Computed values

| compound | case | theory | remark | infrared intensity lost (per cell, as that of one line of the same height) [km/mol] |
|---|---|---|---|---|
| OH-terminated α-cristobalite SiO2(101) with 4.9 single Si-OH groups per nm² | loss peak (mostly the O-H stretch of weakly hydrogen-bonded OH bonded to Si; the higher in wavenumber of 2 such) in the infrared difference spectrum (after less before, reacting groups only, field normal to the surface, 20 cm-1 line width) of the step O-H* + Hf(MeCp)2Me(OMe) → O-Hf(MeCp)2Me* + MeOH, slab model with a cell area of 1.6 nm² | r2SCAN+rVV10 | not checked against measurements; the product may have lower forms | 10 |
| (-111) facet of monoclinic HfO2 hydroxylated to 2.3 terminal and 2.3 bridging OH sites per nm² | loss peak (mostly the O-H stretch of hydrogen-bonded OH bonded to two Hf) in the infrared difference spectrum (after less before, reacting groups only, field normal to the surface, 20 cm-1 line width) of the step O-H* + GaEt3 → O-GaEt2* + C2H6, slab model with a cell area of 1.3 nm² | r2SCAN+rVV10 | not checked against measurements; the product may have lower forms | 38 |